Simulation summary

When Lu5Ga3 (P63/mcm) is calculated with r2SCAN, the ΔHf is -0.5 eV atom⁻¹. We ran r2SCAN on tetragonal CuPtNiTa (I-4m2) and found that its ΔHf is -0.4 eV atom⁻¹. We ran r2SCAN+U on Na4Ni3MnO8 (C2/m) and found that its ΔHf is -1.6 eV atom⁻¹. We ran r2SCAN on trigonal Rh₃Fe₂ (P-3m1) and found that its ΔHf is -0.1 eV atom⁻¹.